DFT-HSE06 predicts that Ba<sub>2</sub>NAt [R-3m] has a calculated band gap of 1.96 eV.

r2SCAN+rVV10 predicts that Cd<sub>3</sub>Na<sub>2</sub>Br<sub>8</sub> [C2/m] has an electrons per atom (filled shells, Cd 4d) of 10, a band centre from the valence band top (filled shells, Cd 4d) of -6.96 eV, an electrons per atom (filled shells, Br 4p) of 5.7 and a band centre from the valence band top (filled shells, Br 4p) of -1.24 eV.

DFT-r2SCAN gives Y<sub>6</sub>SbAs<sub>3</sub>P<sub>2</sub> [C2/m] a field gradient Vzz (Sb) of -1.02 ×10²¹ V/m², a field gradient's asymmetry (Sb) of 0.76, a quadrupole coupling size (Sb) of 13.4 MHz, a highest NQR line (Sb) of 3.70 MHz, a field gradient Vzz (P) of -0.23 ×10²¹ V/m² and a field gradient's asymmetry (P) of 0.62.

DFT-r2SCAN gives Al<sub>2</sub>IrCoFe<sub>2</sub>Ti<sub>2</sub> [P-4m2] a mean Bader charge (Ti) of 1.43 e, a mean Bader charge (Fe) of -1.02 e, a mean Bader charge (Co) of -1.76 e, a mean Bader charge (Ir) of -2.89 e and a mean Bader charge (Al) of 1.91 e.